Simulation summary

Calculations on a Br atom (in Br4Ti; bonded to Ti, and to 3 Mo of the surface; one of 2 alike) of reacted TiBr4 (split into Br2Ti (on Mo) and 2 × Br (on Mo)) on bare Mo(110) (coverage 0.89 per nm²) with r2SCAN on r2SCAN+rVV10 geometries (remark: other products may be lower) yield an initial-state Bader charge of Br (no core hole) of -0.58 e, a Bader charge of Br with the core hole (hole charge included) of -0.10 e and a core-hole-induced increase in the adsorbate's Bader electron count (overestimates CT) of 0.61.